Rb3AgMg4Sb4 (rubidium silver magnesium antimonide) (No. 107) by PET-OMAD-S (machine-learned potential) (remark: doubtful: the cell and its end members may not have kept one structure) → enthalpy of mixing ΔH_mix from the P4/nmm end members RbMgSb and AgMgSb 42.81 meV/atom